Calculated properties

AlIrCl6 in P2/c
functional: HSE06
computed direct gap E_g^dir: 3.79 eV
computed band-gap energy (incl. SOC): 3.62 eV

hexagonal Mo2Tc2C3 (20-21) in P-6m2
functional: r2SCAN
surface energy per unit area: 3.3 J/m^2

triclinic Ca3BeV12O32 in P1
functional: r2SCAN+U
bulk modulus B: 59 GPa

tetragonal BaTa16Re6As4 in P4/mmm
functional: r2SCAN+rVV10
mass density: 14.93 g/cc
crystal binding energy relative to isolated atoms: 7.74 eV per atom
density of states at the Fermi energy: 0.314 per eV per atom

monoclinic Cs3RbTlAl3S8 in C2
functional: HSE06
computed direct gap E_g^dir: 3.11 eV
computed band-gap energy (incl. SOC): 3.13 eV

orthorhombic PdMo2O8 in Pnnm
functional: HSE06
formation energy: -1.4 eV per atom

Sr3NiCu2 in Cmcm
functional: r2SCAN
elastic shear modulus: 17 GPa
tensile modulus: 43 GPa

monoclinic Y4Zr5W2C8 in P2/m, helium in an interstitial position
functional: r2SCAN
single-atom helium binding energy in the host: -0.85 eV
relaxation volume of one He interstitial: 2.8 Å3
change in total magnetization of the cell upon insertion of one He atom: 0.00 μ_B

triclinic CsTaSiS5 in P-1
functional: HSEsol
formation energy: -1.1 eV per atom

trigonal Ce20BiO42 in P-3
functional: r2SCAN
remark: the magnetic order is undecided
highest magnetic moment on any atom: 0.13 μ_B
magnetization: 0.01 T

Hf2O2SeS in P21, N on O's site
functional: the study of a defect (r2SCAN, along one configuration coordinate)
room-temperature linewidth of the acceptor emission band: 0.41 eV
total Huang-Rhys (HR) factor of the defect centre: 16.6

half-Heusler TiNiSn (111), spin-unpolarized
functional: r2SCAN
surface energy per unit area: 1.9 J/m^2

monoclinic Li3Zn4GaAl2Si10S10 in C2/m
functional: r2SCAN+rVV10
formation energy: -0.8 eV per atom

Ni3MnO4 in I4/mmm, gap: HSE06, wavelength: 589, thickness: 500
functional: r2SCAN+U with independent particles and HSE06's gap
linear absorption coefficient at a wavelength of 589 nm: 0.00 per μm
maximum theoretical power conversion efficiency (PCE) of a solar absorber layer 500 nm thick: 1.5 %
independent-particle electronic dielectric constant: 4.76
Abbe number (ν_d): 20.9

Li2Sr4MgZn3Ga2N8 in P1
functional: r2SCAN
elastic shear modulus: 78 GPa
tensile modulus: 188 GPa

tetragonal MgInAlS4 in P4_122
functional: r2SCAN+rVV10
formation energy: -1.2 eV per atom

Mn3Fe in Pmmm
functional: r2SCAN
mean atomic volume: 13 Å³ per atom

monoclinic AgMo2O6 in Pm
functional: r2SCAN
mean atomic volume: 14 Å³ per atom

monoclinic PtSbI in P2_1/m
functional: r2SCAN+rVV10
formation energy: -0.3 eV per atom

Sr5V3O13 in P63/m
functional: HSE06
mean atomic volume: 16 Å³ per atom

tetragonal Ca2ThMoO4(PO4)2 (100) in I4_1/amd
functional: r2SCAN
IP: 7.3 eV

triclinic Sr24MoSi7O7N in P1
functional: r2SCAN+rVV10
formation energy: -1.3 eV per atom

monoclinic CuPtS2 in P2/m
functional: r2SCAN
mass density: 7.58 g/cc
crystal binding energy relative to isolated atoms: 4.23 eV per atom
density of states at the Fermi energy: 0.291 per eV per atom

tetragonal Cu2ZnHfS4 (001) in I-42m
functional: r2SCAN
surface energy per unit area: 0.3 J/m^2

monoclinic Zn2Sn2AsP3 (100) in C2
functional: r2SCAN
surface energy per unit area: 0.8 J/m^2

monoclinic Y11MnGa20O48 in C2
functional: r2SCANh
computed direct gap E_g^dir: 2.34 eV
mass density: 5.80 g/cc

rhombohedral RuPt (0001) in R-3m
functional: r2SCAN
work function Φ: 5.3 eV

triclinic KTl3Cr2V2Cl10F2 in P1
functional: r2SCAN
elastic shear modulus: 6 GPa
tensile modulus: 16 GPa

trigonal Li24BeZn7P4 in P3m1
functional: r2SCAN
magnetic moment: 0.0 μB per atom

trigonal ScInP2 in P3m1
functional: r2SCAN+rVV10
bulk modulus B: 76 GPa

hexagonal Sm2NiSiI in P-6m2
functional: r2SCAN
mean atomic volume: 24 Å³ per atom

LaCeO2 in R-3m
functional: r2SCAN
mass density: 7.85 g/cc
signed distance to the hull of all other phases (positive above): 0 meV per atom
crystal binding energy relative to isolated atoms: 6.47 eV per atom
density of states at the Fermi energy: 0.53 per eV per atom